DFT results

compound; space group; system; theory; result
HfSc2Mg; P4/mmm, No. 123; -; PBEsol; "elastic constant C13 47.33 GPa; elastic constant C33 85.09 GPa; elastic constant C44 58.16 GPa; Poisson's ratio (Hill average) 0.254; longitudinal speed of sound in a polycrystal 4.525 km/s; transverse speed of sound in a polycrystal 2.597 km/s"
AuBiO2; -; (001) film, about 12 Å thick (on the ordered crystal's own axes); PBEsol; ionization energy 4.77 eV